Calculated properties

diamond cubic Si [Fd-3m], S on Si's site next to a vacancy of Si, net spin 0 μB at charge 0 and 1 μB at charge -1 by r2SCAN meta-GGA (remark: the spin is unsure; other motions may carry the capture; the carrier changes its orbital on the way; one charge would lose its carrier to a band; such barriers missed their lab check, and real ones can be far lower) → Marcus capture barrier (hole capture at charge -1) 0.69 eV
monoclinic HfO2 [P21/c, No. 14], carbon substituting for oxygen, O site type: 4 × Hf at mean 2.20 Å, spin polarization 0 μB at q = 0 and 1 μB at q = -1 by HSE06 hybrid DFT (remark: one charge is never the lowest (negative U); a lower electronic state was found; other motions may carry the capture; the carrier changes its orbital on the way; one vibration describes it poorly; the host also self-traps holes; from an extrapolated curve; such barriers missed their lab check, and real ones can be far lower) → Marcus capture barrier (hole capture at charge -1) 0.00 eV